Computed values

When wurtzite-derived Mg2SbN3 (space group Cmc2_1, no. 36) is calculated with HSE06, the theoretical minimum direct band gap is 2.717 eV.
We ran r2SCAN0 on CdAl4As4S (space group R3m, no. 160) ((0001) in-plane biaxial strain of +1.5%, no out-of-plane cell relaxation) and found that its theoretical minimum direct band gap is 3.223 eV.
In the lab, unstrained ZnSnO3 (R3c) shows a band gap of 3.4 eV. When LiNbO3-type zinc metastannate ([1-100] axis strained uniaxially by +1.5%) is calculated with DD-r2SCANH, the theoretical minimum direct band gap is 4.052 eV.
We ran revPBE0 on Hg4Zn2S3Se3 (space group P3m1, no. 156) ((0001) in-plane biaxial strain of -2.25%, no out-of-plane cell relaxation) and found that its theoretical minimum direct band gap is 1.125 eV.